{"compound": "ruthenium aluminum silicide Ru₃Al₂Si₃", "space_group": "#2", "system": "positive charge carriers (holes)", "method": "HSE06 with spin–orbit coupling", "maximum PF/τ at room temperature with a Seebeck coefficient of at least 100 μV/K in magnitude [×10¹⁰ W/(m K² s)]": 6.1}
{"compound": "ordered Mg₀.₅Hg₀.₅S", "space_group": "#160", "system": "positive charge carriers (holes)", "method": "HSE06 with spin–orbit coupling", "thermoelectric power at 600 K and a carrier density of 1e+18 cm⁻³ [μV K⁻¹]": 668, "thermoelectric power at 600 K and a carrier density of 1e+19 cm⁻³ [μV K⁻¹]": 470, "thermoelectric power at 600 K and a carrier density of 1e+20 cm⁻³ [μV K⁻¹]": 274, "thermoelectric power at 600 K and a carrier density of 1e+21 cm⁻³ [μV K⁻¹]": 97}